Relaxed structures from a DFT study of Hf on Ta's site at the ⟨100⟩ edge dislocation in Ta (Im-3m)

They can include metastable forms and reference structures, such as a clean host or a free molecule. Learned potentials proposed many of the starting structures, and made any amorphous part.

The defect in the dipole's cell (HfTa407), relaxed in PBEsol with the first 202 atoms held:
408
Lattice="28.0768 0 0 0.112 27.8346 2.3206 0 0 9.2825" pbc="T T T"
Ta 12.309 1.242 2.318
Ta 5.327 1.472 2.318
Ta 8.729 1.502 2.318
Ta 14.313 3.249 2.318
Ta 27.883 3.274 2.318
Ta 3.347 3.497 2.319
Ta 10.697 3.538 2.317
Ta 7.019 3.828 2.317
Ta 16.106 5.436 2.319
Ta 19.435 5.353 2.319
Ta 22.764 5.365 2.319
Ta 26.097 5.458 2.318
Ta 1.37 5.593 2.318
Ta 12.763 5.572 2.317
Ta 4.778 5.749 2.321
Ta 9.258 5.774 2.313
Ta 17.836 7.697 2.318
Ta 21.106 7.659 2.319
Ta 24.381 7.711 2.319
Ta 14.589 7.81 2.318
Ta 27.636 7.831 2.318
Ta 2.739 8.019 2.319
Ta 11.427 8.005 2.315
Ta 5.71 8.284 2.317
Ta 8.484 8.375 2.315
Ta 19.503 10.005 2.319
Ta 22.727 10.01 2.32
Ta 16.317 10.117 2.317
Ta 25.921 10.127 2.32
Ta 0.963 10.323 2.319
Ta 13.211 10.316 2.317
Ta 4.005 10.595 2.318
Ta 10.188 10.617 2.316
Ta 7.082 10.804 2.316
Ta 2.404 12.882 2.318
Ta 11.787 12.89 2.317
Ta 5.515 13.109 2.318
Ta 8.672 13.114 2.316
Ta 3.933 15.4 2.317
Ta 10.266 15.406 2.318
Ta 7.101 15.495 2.317
Ta 5.497 17.825 2.317
Ta 8.721 17.83 2.318
Ta 7.118 20.176 2.318
Ta 5.461 22.47 2.318
Ta 8.789 22.482 2.318
Ta 7.131 24.783 2.318
Ta 5.442 27.041 2.318
Ta 8.841 27.06 2.318
Ta 3.553 1.359 4.638
Ta 10.469 1.425 4.638
Ta 7.043 1.525 4.638
Ta 1.551 3.376 4.639
Ta 12.562 3.352 4.638
Ta 5.207 3.688 4.639
Ta 8.789 3.801 4.638
Ta 21.1 5.344 4.639
Ta 17.769 5.387 4.64
Ta 24.431 5.407 4.639
Ta 14.436 5.5 4.639
Ta 27.765 5.52 4.638
Ta 11.097 5.629 4.637
Ta 3.053 5.663 4.64
Ta 6.778 5.936 4.645
Ta 16.206 7.748 4.639
Ta 19.47 7.666 4.639
Ta 22.744 7.674 4.64
Ta 26.014 7.767 4.639
Ta 1.161 7.909 4.639
Ta 12.992 7.902 4.637
Ta 4.266 8.111 4.638
Ta 9.918 8.076 4.635
Ta 7.119 8.6 4.637
Ta 17.903 10.046 4.639
Ta 21.115 9.994 4.641
Ta 24.33 10.056 4.641
Ta 14.75 10.207 4.638
Ta 27.495 10.216 4.64
Ta 2.487 10.444 4.639
Ta 11.692 10.442 4.636
Ta 5.509 10.768 4.638
Ta 8.679 10.779 4.637
Ta 0.867 12.76 4.639
Ta 13.315 12.758 4.638
Ta 3.943 13.016 4.638
Ta 10.246 13.026 4.637
Ta 7.096 13.143 4.637
Ta 11.829 15.316 4.639
Ta 5.514 15.464 4.637
Ta 8.687 15.472 4.638
Ta 3.894 17.779 4.637
Ta 7.109 17.841 4.638
Ta 10.322 17.789 4.639
Ta 5.48 20.161 4.638
Ta 8.754 20.169 4.639
Ta 7.124 22.491 4.639
Ta 5.441 24.76 4.639
Ta 8.823 24.775 4.639
Ta 3.726 26.98 4.638
Ta 10.546 27.007 4.639
Ta 7.143 27.07 4.639
Ta 12.309 1.242 6.959
Ta 5.327 1.472 6.959
Ta 8.729 1.501 6.959
Ta 14.313 3.249 6.96
Ta 27.883 3.274 6.959
Ta 3.347 3.497 6.96
Ta 10.697 3.538 6.958
Ta 7.019 3.828 6.959
Ta 16.106 5.436 6.96
Ta 19.435 5.353 6.96
Ta 22.764 5.365 6.96
Ta 26.097 5.458 6.959
Ta 1.37 5.593 6.959
Ta 12.763 5.572 6.958
Ta 4.778 5.749 6.962
Ta 9.258 5.774 6.954
Ta 17.836 7.697 6.96
Ta 21.106 7.659 6.961
Ta 24.381 7.711 6.96
Ta 14.589 7.81 6.959
Ta 27.636 7.831 6.959
Ta 2.739 8.019 6.96
Ta 11.427 8.005 6.956
Ta 5.71 8.284 6.958
Ta 8.484 8.375 6.956
Ta 19.503 10.005 6.96
Ta 22.727 10.01 6.962
Ta 16.317 10.117 6.959
Ta 25.921 10.127 6.961
Ta 0.963 10.323 6.96
Ta 13.211 10.316 6.958
Ta 4.005 10.595 6.959
Ta 10.188 10.617 6.957
Ta 7.082 10.804 6.958
Ta 2.404 12.882 6.959
Ta 11.787 12.89 6.958
Ta 5.515 13.109 6.959
Ta 8.672 13.114 6.957
Ta 3.933 15.4 6.958
Ta 10.266 15.406 6.959
Ta 7.101 15.495 6.958
Ta 5.497 17.825 6.958
Ta 8.721 17.83 6.959
Ta 7.118 20.176 6.959
Ta 5.461 22.47 6.96
Ta 8.789 22.482 6.959
Ta 7.131 24.783 6.959
Ta 5.442 27.041 6.959
Ta 8.841 27.06 6.96
Ta 3.553 1.359 9.279
Ta 10.469 1.425 9.279
Ta 7.043 1.525 9.279
Ta 1.551 3.376 9.28
Ta 12.562 3.352 9.279
Ta 5.206 3.688 9.28
Ta 8.789 3.801 9.279
Ta 21.1 5.343 9.28
Ta 17.769 5.387 9.281
Ta 24.431 5.407 9.279
Ta 14.436 5.5 9.28
Ta 27.765 5.52 9.279
Ta 11.097 5.629 9.277
Ta 3.053 5.663 9.281
Ta 6.778 5.936 9.285
Ta 16.206 7.748 9.28
Ta 19.47 7.666 9.28
Ta 22.744 7.674 9.281
Ta 26.014 7.767 9.28
Ta 1.161 7.909 9.28
Ta 12.992 7.902 9.277
Ta 4.266 8.111 9.279
Ta 9.918 8.076 9.276
Ta 7.119 8.6 9.277
Ta 17.903 10.046 9.279
Ta 21.115 9.994 9.281
Ta 24.33 10.056 9.282
Ta 14.75 10.207 9.279
Ta 27.495 10.216 9.28
Ta 2.487 10.444 9.28
Ta 11.692 10.442 9.277
Ta 5.509 10.768 9.279
Ta 8.679 10.779 9.277
Ta 0.867 12.76 9.28
Ta 13.315 12.758 9.279
Ta 3.943 13.016 9.279
Ta 10.246 13.026 9.278
Ta 7.096 13.143 9.278
Ta 11.829 15.316 9.28
Ta 5.514 15.464 9.278
Ta 8.687 15.472 9.279
Ta 3.894 17.779 9.278
Ta 7.109 17.841 9.278
Ta 10.322 17.789 9.28
Ta 5.48 20.161 9.279
Ta 8.754 20.169 9.28
Ta 7.125 22.491 9.279
Ta 5.441 24.76 9.28
Ta 8.823 24.775 9.28
Ta 3.726 26.98 9.279
Ta 10.546 27.007 9.279
Ta 7.143 27.07 9.279
Ta 19.386 0.779 2.318
Ta 22.783 0.793 2.319
Ta 15.945 0.921 2.319
Ta 26.237 0.95 2.319
Ta 1.74 1.216 2.318
Ta 17.715 3.103 2.318
Ta 21.094 3.054 2.319
Ta 24.469 3.122 2.318
Ta 21.123 12.336 2.321
Ta 17.957 12.426 2.32
Ta 24.293 12.433 2.321
Ta 14.851 12.636 2.318
Ta 27.405 12.64 2.319
Ta 19.552 14.715 2.322
Ta 22.712 14.719 2.322
Ta 16.438 14.943 2.32
Ta 25.824 14.95 2.321
Ta 0.822 15.193 2.318
Ta 13.372 15.197 2.318
Ta 21.142 17.023 2.326
Ta 18.039 17.216 2.321
Ta 24.225 17.233 2.324
Ta 15.013 17.516 2.32
Ta 27.263 17.512 2.319
Ta 2.304 17.707 2.318
Ta 11.907 17.717 2.318
Ta 19.744 19.476 2.303
Ta 22.521 19.538 2.335
Ta 16.797 19.82 2.323
Ta 25.489 19.814 2.32
Ta 0.592 20.004 2.319
Ta 13.634 20.021 2.317
Ta 3.845 20.123 2.318
Ta 10.388 20.138 2.317
Ta 23.451 22.098 2.307
Ta 26.856 22.239 2.323
Ta 15.463 22.257 2.315
Ta 2.129 22.378 2.32
Ta 12.119 22.397 2.317
Ta 21.19 24.017 2.314
Ta 17.5 24.316 2.324
Ta 24.88 24.338 2.315
Ta 0.342 24.56 2.319
Ta 13.915 24.583 2.315
Ta 3.757 24.713 2.319
Ta 10.51 24.733 2.318
Ta 19.488 26.345 2.32
Ta 22.894 26.36 2.313
Ta 15.899 26.606 2.321
Ta 26.485 26.621 2.318
Ta 1.984 26.882 2.318
Ta 12.274 26.919 2.316
Ta 18.93 22.079 2.39
Ta 17.676 0.837 4.637
Ta 21.084 0.769 4.639
Ta 24.497 0.855 4.641
Ta 14.154 1.065 4.639
Ta 28.016 1.079 4.639
Ta 19.402 3.064 4.639
Ta 22.784 3.075 4.64
Ta 16.022 3.168 4.638
Ta 26.164 3.188 4.638
Ta 19.536 12.364 4.64
Ta 22.711 12.37 4.641
Ta 16.394 12.517 4.639
Ta 25.858 12.525 4.64
Ta 21.129 14.691 4.641
Ta 17.978 14.807 4.641
Ta 24.282 14.817 4.64
Ta 14.908 15.073 4.639
Ta 27.36 15.072 4.639
Ta 2.369 15.309 4.638
Ta 19.544 17.056 4.641
Ta 22.712 17.069 4.64
Ta 16.531 17.387 4.641
Ta 25.742 17.386 4.639
Ta 0.732 17.618 4.639
Ta 13.474 17.626 4.639
Ta 21.088 19.244 4.641
Ta 18.302 19.746 4.643
Ta 23.961 19.727 4.64
Ta 15.226 19.926 4.641
Ta 27.063 19.925 4.639
Ta 2.211 20.069 4.639
Ta 12.016 20.085 4.639
Ta 21.458 21.91 4.637
Ta 17.103 22.201 4.641
Ta 25.168 22.175 4.639
Ta 0.459 22.315 4.64
Ta 13.783 22.331 4.639
Ta 3.794 22.428 4.64
Ta 10.455 22.447 4.638
Ta 19.43 24.058 4.64
Ta 23.019 24.149 4.64
Ta 15.644 24.488 4.64
Ta 26.671 24.46 4.639
Ta 2.06 24.647 4.639
Ta 12.2 24.669 4.639
Ta 21.185 26.318 4.639
Ta 17.741 26.423 4.639
Ta 24.668 26.474 4.639
Ta 0.207 26.756 4.639
Ta 14.055 26.778 4.639
Ta 22.522 19.537 6.945
Ta 18.929 22.079 6.9
Ta 19.386 0.785 6.959
Ta 22.784 0.796 6.96
Ta 15.941 0.925 6.96
Ta 26.238 0.952 6.96
Ta 1.741 1.216 6.959
Ta 17.716 3.104 6.96
Ta 21.092 3.054 6.96
Ta 24.471 3.122 6.959
Ta 21.123 12.336 6.96
Ta 17.957 12.426 6.959
Ta 24.293 12.433 6.961
Ta 14.851 12.636 6.959
Ta 27.405 12.64 6.959
Ta 19.552 14.715 6.961
Ta 22.711 14.719 6.958
Ta 16.437 14.943 6.96
Ta 25.824 14.951 6.958
Ta 0.823 15.194 6.959
Ta 13.372 15.197 6.96
Ta 21.142 17.023 6.955
Ta 18.039 17.216 6.961
Ta 24.225 17.232 6.954
Ta 15.013 17.515 6.961
Ta 27.263 17.512 6.959
Ta 2.304 17.707 6.958
Ta 11.907 17.717 6.961
Ta 19.744 19.476 6.982
Ta 16.797 19.82 6.962
Ta 25.489 19.813 6.958
Ta 0.592 20.004 6.96
Ta 13.634 20.02 6.962
Ta 3.844 20.124 6.959
Ta 10.388 20.137 6.96
Ta 23.45 22.098 6.968
Ta 26.856 22.239 6.956
Ta 15.463 22.257 6.966
Ta 2.129 22.377 6.96
Ta 12.119 22.397 6.96
Ta 21.189 24.017 6.966
Ta 17.5 24.315 6.955
Ta 24.88 24.337 6.963
Ta 0.341 24.56 6.959
Ta 13.914 24.583 6.963
Ta 3.757 24.713 6.959
Ta 10.51 24.732 6.96
Ta 19.489 26.345 6.958
Ta 22.894 26.36 6.965
Ta 15.899 26.606 6.958
Ta 26.485 26.621 6.961
Ta 1.984 26.881 6.958
Ta 12.274 26.919 6.96
Ta 17.676 0.837 9.283
Ta 21.084 0.769 9.281
Ta 24.497 0.855 9.28
Ta 14.154 1.064 9.28
Ta 28.016 1.079 9.28
Ta 19.402 3.064 9.281
Ta 22.784 3.075 9.279
Ta 16.022 3.168 9.281
Ta 26.165 3.188 9.28
Ta 19.536 12.36 9.281
Ta 22.712 12.364 9.282
Ta 16.394 12.517 9.28
Ta 25.861 12.523 9.281
Ta 21.131 14.674 9.282
Ta 17.975 14.801 9.282
Ta 24.289 14.805 9.281
Ta 14.908 15.076 9.28
Ta 27.359 15.077 9.281
Ta 2.368 15.308 9.279
Ta 19.545 17.028 9.282
Ta 22.734 17.029 9.281
Ta 16.53 17.388 9.283
Ta 25.74 17.392 9.28
Ta 0.731 17.619 9.28
Ta 13.474 17.626 9.281
Ta 21.153 19.129 9.282
Ta 18.316 19.729 9.283
Ta 23.965 19.73 9.281
Ta 15.239 19.935 9.282
Ta 27.067 19.923 9.28
Ta 2.212 20.068 9.28
Ta 12.02 20.085 9.28
Hf 21.165 21.837 9.282
Ta 17.163 22.19 9.283
Ta 25.194 22.173 9.28
Ta 0.465 22.314 9.281
Ta 13.792 22.334 9.28
Ta 3.793 22.427 9.281
Ta 10.456 22.448 9.279
Ta 19.351 24.111 9.281
Ta 23.006 24.132 9.281
Ta 15.681 24.471 9.281
Ta 26.681 24.463 9.28
Ta 2.062 24.646 9.28
Ta 12.203 24.669 9.28
Ta 21.184 26.311 9.28
Ta 17.724 26.449 9.281
Ta 24.669 26.47 9.281
Ta 0.21 26.756 9.28
Ta 14.065 26.773 9.28

The defect in the dipole's cell (HfTa407), relaxed in PBEsol with the first 200 atoms held:
408
Lattice="28.0768 0 0 0.112 27.8346 2.3206 0 0 9.2825" pbc="T T T"
Ta 1.74 1.215 2.318
Ta 5.327 1.472 2.318
Ta 8.729 1.502 2.318
Ta 27.883 3.274 2.318
Ta 3.347 3.497 2.319
Ta 10.697 3.538 2.317
Ta 7.019 3.828 2.317
Ta 16.106 5.436 2.319
Ta 22.764 5.365 2.319
Ta 26.097 5.458 2.318
Ta 1.37 5.593 2.318
Ta 12.763 5.572 2.317
Ta 4.778 5.749 2.321
Ta 9.258 5.774 2.313
Ta 17.836 7.697 2.318
Ta 21.106 7.659 2.319
Ta 24.381 7.711 2.319
Ta 14.589 7.81 2.318
Ta 27.636 7.831 2.318
Ta 2.739 8.019 2.319
Ta 11.427 8.005 2.315
Ta 5.71 8.284 2.317
Ta 8.484 8.375 2.315
Ta 19.503 10.005 2.319
Ta 22.727 10.01 2.32
Ta 16.317 10.117 2.317
Ta 25.921 10.127 2.32
Ta 0.963 10.323 2.319
Ta 13.211 10.316 2.317
Ta 4.005 10.595 2.318
Ta 10.188 10.617 2.316
Ta 7.082 10.804 2.316
Ta 27.404 12.641 2.318
Ta 2.404 12.882 2.318
Ta 11.787 12.89 2.317
Ta 5.515 13.109 2.318
Ta 8.672 13.114 2.316
Ta 0.821 15.194 2.319
Ta 3.933 15.4 2.317
Ta 7.101 15.495 2.317
Ta 2.303 17.708 2.317
Ta 5.497 17.825 2.317
Ta 8.721 17.83 2.318
Ta 3.844 20.124 2.318
Ta 7.118 20.176 2.318
Ta 5.461 22.47 2.318
Ta 3.756 24.713 2.319
Ta 7.131 24.783 2.318
Ta 1.984 26.882 2.318
Ta 5.442 27.041 2.318
Ta 8.841 27.06 2.318
Ta 3.553 1.359 4.638
Ta 10.469 1.425 4.638
Ta 7.043 1.525 4.638
Ta 26.164 3.188 4.639
Ta 1.551 3.376 4.639
Ta 12.562 3.352 4.638
Ta 5.207 3.688 4.639
Ta 8.789 3.801 4.638
Ta 21.1 5.344 4.639
Ta 17.769 5.387 4.64
Ta 24.431 5.407 4.639
Ta 14.436 5.5 4.639
Ta 27.765 5.52 4.638
Ta 11.097 5.629 4.637
Ta 3.053 5.663 4.64
Ta 6.778 5.936 4.645
Ta 16.206 7.748 4.639
Ta 19.47 7.666 4.639
Ta 22.744 7.674 4.64
Ta 26.014 7.767 4.639
Ta 1.161 7.909 4.639
Ta 12.992 7.902 4.637
Ta 4.266 8.111 4.638
Ta 9.918 8.076 4.635
Ta 7.119 8.6 4.637
Ta 17.903 10.046 4.639
Ta 21.115 9.994 4.641
Ta 24.33 10.056 4.641
Ta 14.75 10.207 4.638
Ta 27.495 10.216 4.64
Ta 2.487 10.444 4.639
Ta 11.692 10.442 4.636
Ta 5.509 10.768 4.638
Ta 8.679 10.779 4.637
Ta 0.867 12.76 4.639
Ta 3.943 13.016 4.638
Ta 10.246 13.026 4.637
Ta 7.096 13.143 4.637
Ta 2.367 15.309 4.639
Ta 5.514 15.464 4.637
Ta 8.687 15.472 4.638
Ta 3.894 17.779 4.637
Ta 7.109 17.841 4.638
Ta 5.48 20.161 4.638
Ta 3.793 22.427 4.64
Ta 7.124 22.491 4.639
Ta 5.441 24.76 4.639
Ta 3.726 26.98 4.638
Ta 7.143 27.07 4.639
Ta 1.74 1.215 6.959
Ta 5.327 1.472 6.959
Ta 8.729 1.501 6.959
Ta 27.883 3.274 6.959
Ta 3.347 3.497 6.96
Ta 10.697 3.538 6.958
Ta 7.019 3.828 6.959
Ta 16.106 5.436 6.96
Ta 22.764 5.365 6.96
Ta 26.097 5.458 6.959
Ta 1.37 5.593 6.959
Ta 12.763 5.572 6.958
Ta 4.778 5.749 6.962
Ta 9.258 5.774 6.954
Ta 17.836 7.697 6.96
Ta 21.106 7.659 6.961
Ta 24.381 7.711 6.96
Ta 14.589 7.81 6.959
Ta 27.636 7.831 6.959
Ta 2.739 8.019 6.96
Ta 11.427 8.005 6.956
Ta 5.71 8.284 6.958
Ta 8.484 8.375 6.956
Ta 19.503 10.005 6.96
Ta 22.727 10.01 6.962
Ta 16.317 10.117 6.959
Ta 25.921 10.127 6.961
Ta 0.963 10.323 6.96
Ta 13.211 10.316 6.958
Ta 4.005 10.595 6.959
Ta 10.188 10.617 6.957
Ta 7.082 10.804 6.958
Ta 27.404 12.641 6.96
Ta 2.404 12.882 6.959
Ta 11.787 12.89 6.958
Ta 5.515 13.109 6.959
Ta 8.672 13.114 6.957
Ta 0.821 15.194 6.96
Ta 3.933 15.4 6.958
Ta 7.101 15.495 6.958
Ta 2.303 17.708 6.959
Ta 5.497 17.825 6.958
Ta 8.721 17.83 6.959
Ta 3.844 20.124 6.959
Ta 7.118 20.176 6.959
Ta 5.461 22.47 6.96
Ta 3.756 24.713 6.96
Ta 7.131 24.783 6.959
Ta 1.984 26.882 6.959
Ta 5.442 27.041 6.959
Ta 8.841 27.06 6.96
Ta 3.553 1.359 9.279
Ta 10.469 1.425 9.279
Ta 7.043 1.525 9.279
Ta 26.164 3.188 9.28
Ta 1.551 3.376 9.28
Ta 12.562 3.352 9.279
Ta 5.206 3.688 9.28
Ta 8.789 3.801 9.279
Ta 21.1 5.343 9.28
Ta 17.769 5.387 9.281
Ta 24.431 5.407 9.279
Ta 14.436 5.5 9.28
Ta 27.765 5.52 9.279
Ta 11.097 5.629 9.277
Ta 3.053 5.663 9.281
Ta 6.778 5.936 9.285
Ta 16.206 7.748 9.28
Ta 19.47 7.666 9.28
Ta 22.744 7.674 9.281
Ta 26.014 7.767 9.28
Ta 1.161 7.909 9.28
Ta 12.992 7.902 9.277
Ta 4.266 8.111 9.279
Ta 9.918 8.076 9.276
Ta 7.119 8.6 9.277
Ta 17.903 10.046 9.279
Ta 21.115 9.994 9.281
Ta 24.33 10.056 9.282
Ta 14.75 10.207 9.279
Ta 27.495 10.216 9.28
Ta 2.487 10.444 9.28
Ta 11.692 10.442 9.277
Ta 5.509 10.768 9.279
Ta 8.679 10.779 9.277
Ta 0.867 12.76 9.28
Ta 3.943 13.016 9.279
Ta 10.246 13.026 9.278
Ta 7.096 13.143 9.278
Ta 2.367 15.309 9.279
Ta 5.514 15.464 9.278
Ta 8.687 15.472 9.279
Ta 3.894 17.779 9.278
Ta 7.109 17.841 9.278
Ta 5.48 20.161 9.279
Ta 3.793 22.427 9.28
Ta 7.125 22.491 9.279
Ta 5.441 24.76 9.28
Ta 3.726 26.98 9.279
Ta 7.143 27.07 9.279
Ta 19.378 0.779 2.318
Ta 22.784 0.808 2.321
Ta 15.952 0.908 2.316
Ta 26.253 0.967 2.319
Ta 12.318 1.236 2.317
Ta 17.71 3.1 2.317
Ta 21.091 3.056 2.319
Ta 24.467 3.126 2.319
Ta 14.311 3.247 2.317
Ta 19.435 5.353 2.319
Ta 21.128 12.338 2.32
Ta 17.959 12.411 2.319
Ta 24.293 12.441 2.32
Ta 14.842 12.622 2.317
Ta 19.552 14.686 2.32
Ta 22.715 14.735 2.319
Ta 16.412 14.895 2.32
Ta 25.813 14.964 2.319
Ta 13.366 15.201 2.319
Ta 10.262 15.405 2.318
Ta 21.144 16.986 2.32
Ta 17.964 17.093 2.319
Ta 24.195 17.273 2.318
Ta 14.991 17.513 2.319
Ta 27.251 17.512 2.318
Ta 11.898 17.72 2.318
Ta 19.556 19.153 2.321
Ta 22.416 19.598 2.319
Ta 16.762 19.834 2.32
Ta 25.464 19.827 2.319
Ta 0.588 19.997 2.319
Ta 13.626 20.023 2.319
Ta 10.386 20.141 2.318
Hf 19.502 21.857 2.323
Ta 23.418 22.098 2.318
Ta 26.856 22.238 2.319
Ta 15.436 22.267 2.32
Ta 2.129 22.373 2.319
Ta 12.114 22.401 2.318
Ta 8.79 22.485 2.317
Ta 21.309 24.084 2.319
Ta 17.641 24.195 2.318
Ta 24.885 24.34 2.318
Ta 0.347 24.559 2.318
Ta 13.909 24.59 2.318
Ta 10.51 24.735 2.318
Ta 19.497 26.322 2.318
Ta 22.925 26.399 2.318
Ta 15.96 26.547 2.319
Ta 26.501 26.631 2.319
Ta 12.275 26.92 2.317
Ta 17.678 0.828 4.639
Ta 21.078 0.772 4.639
Ta 24.502 0.869 4.64
Ta 14.171 1.049 4.639
Ta 28.03 1.089 4.639
Ta 19.398 3.064 4.639
Ta 22.781 3.081 4.639
Ta 16.02 3.164 4.639
Ta 19.541 12.355 4.644
Ta 22.715 12.374 4.642
Ta 16.394 12.51 4.639
Ta 25.857 12.531 4.639
Ta 13.31 12.754 4.64
Ta 21.133 14.69 4.644
Ta 17.978 14.784 4.648
Ta 24.277 14.836 4.64
Ta 14.896 15.066 4.647
Ta 27.354 15.077 4.637
Ta 11.821 15.314 4.639
Ta 22.691 17.104 4.641
Ta 25.722 17.395 4.633
Ta 0.725 17.617 4.637
Ta 13.459 17.626 4.64
Ta 10.317 17.792 4.639
Ta 21.037 19.324 4.609
Ta 23.935 19.718 4.628
Ta 15.22 19.925 4.643
Ta 27.059 19.92 4.633
Ta 2.211 20.064 4.637
Ta 12.014 20.093 4.638
Ta 8.753 20.172 4.638
Ta 17.159 22.211 4.603
Ta 25.182 22.164 4.633
Ta 0.464 22.309 4.637
Ta 13.795 22.336 4.644
Ta 10.455 22.454 4.639
Ta 19.472 24.034 4.631
Ta 23.089 24.203 4.641
Ta 15.693 24.468 4.63
Ta 26.686 24.461 4.634
Ta 2.063 24.645 4.638
Ta 12.209 24.67 4.639
Ta 8.823 24.776 4.639
Ta 17.768 26.397 4.627
Ta 24.707 26.508 4.641
Ta 0.216 26.759 4.636
Ta 14.082 26.765 4.634
Ta 10.549 27.006 4.64
Ta 19.543 17.044 4.654
Ta 16.506 17.362 4.656
Ta 18.244 19.7 4.678
Ta 21.186 26.33 4.651
Ta 21.597 21.958 4.835
Ta 19.378 0.779 6.96
Ta 22.783 0.808 6.959
Ta 15.953 0.908 6.963
Ta 26.253 0.967 6.96
Ta 12.318 1.236 6.96
Ta 17.711 3.1 6.961
Ta 21.091 3.056 6.96
Ta 24.467 3.126 6.959
Ta 14.311 3.247 6.96
Ta 19.435 5.353 6.96
Ta 21.129 12.346 6.961
Ta 17.961 12.425 6.96
Ta 24.294 12.439 6.961
Ta 14.848 12.631 6.959
Ta 19.56 14.723 6.961
Ta 22.716 14.739 6.96
Ta 16.431 14.929 6.96
Ta 25.817 14.956 6.96
Ta 13.359 15.189 6.96
Ta 10.261 15.406 6.959
Ta 21.151 17.044 6.96
Ta 18.031 17.203 6.961
Ta 24.21 17.253 6.959
Ta 14.987 17.502 6.961
Ta 27.252 17.511 6.96
Ta 11.896 17.718 6.96
Ta 19.749 19.446 6.961
Ta 22.512 19.586 6.96
Ta 16.766 19.822 6.963
Ta 25.49 19.814 6.96
Ta 0.589 19.996 6.96
Ta 13.629 20.027 6.96
Ta 10.388 20.144 6.959
Ta 18.96 22.053 6.964
Ta 23.554 22.095 6.96
Ta 26.871 22.237 6.96
Ta 15.476 22.271 6.961
Ta 2.128 22.372 6.96
Ta 12.126 22.403 6.959
Ta 8.79 22.485 6.958
Ta 21.219 24.044 6.96
Ta 17.539 24.285 6.96
Ta 24.945 24.374 6.96
Ta 0.35 24.56 6.96
Ta 13.93 24.583 6.959
Ta 10.516 24.736 6.959
Ta 19.48 26.346 6.959
Ta 22.926 26.385 6.96
Ta 15.935 26.579 6.96
Ta 26.515 26.639 6.96
Ta 12.285 26.918 6.958
Ta 21.596 21.956 9.083
Ta 18.247 19.702 9.247
Ta 17.673 0.827 9.281
Ta 21.079 0.775 9.281
Ta 24.505 0.867 9.281
Ta 14.177 1.042 9.281
Ta 28.023 1.085 9.28
Ta 19.401 3.06 9.281
Ta 22.779 3.077 9.28
Ta 16.016 3.164 9.28
Ta 19.541 12.355 9.278
Ta 22.715 12.375 9.281
Ta 16.393 12.51 9.278
Ta 25.856 12.531 9.281
Ta 13.31 12.754 9.278
Ta 21.133 14.691 9.278
Ta 17.977 14.784 9.274
Ta 24.277 14.837 9.28
Ta 14.897 15.066 9.273
Ta 27.354 15.077 9.282
Ta 11.82 15.314 9.28
Ta 19.543 17.044 9.268
Ta 22.691 17.103 9.278
Ta 16.506 17.363 9.266
Ta 25.722 17.397 9.286
Ta 0.725 17.617 9.282
Ta 13.458 17.626 9.279
Ta 10.316 17.792 9.28
Ta 21.037 19.322 9.311
Ta 23.935 19.719 9.292
Ta 15.219 19.924 9.28
Ta 27.059 19.921 9.287
Ta 2.211 20.064 9.281
Ta 12.013 20.093 9.28
Ta 8.753 20.171 9.279
Ta 17.157 22.212 9.321
Ta 25.181 22.164 9.288
Ta 0.465 22.309 9.284
Ta 13.794 22.336 9.275
Ta 10.455 22.454 9.277
Ta 19.472 24.034 9.289
Ta 23.088 24.203 9.279
Ta 15.693 24.469 9.289
Ta 26.686 24.46 9.285
Ta 2.063 24.645 9.281
Ta 12.209 24.671 9.279
Ta 8.823 24.776 9.279
Ta 21.186 26.33 9.269
Ta 17.768 26.397 9.292
Ta 24.707 26.508 9.279
Ta 0.216 26.758 9.282
Ta 14.082 26.765 9.284
Ta 10.55 27.006 9.278
